Computed values

Task: estimate the r²SCAN result for Ti6MoIn in R-3m, rhombohedral.
Answer: V/N 17.6 Å3/atom

Task: estimate the r²SCAN result for Ca2MgNiGa6 in P-3m1, trigonal.
Answer: magnitude of the Mg quadrupole coupling constant 3.95 MHz, highest ν_NQR(Mg) 1.18 MHz, V_zz(Ni) 0.45 ×10²¹ V/m², nickel electric field gradient (EFG) asymmetry parameter 0.00, magnitude of the Ni quadrupole coupling constant 1.76 MHz and highest ν_NQR(Ni) 0.879 MHz

Q: What does r²SCAN give for ScHf2NiCu2Al3 in Amm2?
A: The mean imaginary dielectric constant ε₂ due to interband transitions at wavelengths of 800 to 2500 nm is 35.

Task: estimate the r²SCAN+rVV10 result for ZrSe2S in P21/m, monoclinic.
Answer: effective electron mass at 3° to the a direction 0.24 m_e, m_e*[010] 1.3 m_e and electron m* at 3° relative to the a–b plane normal 1.8 m_e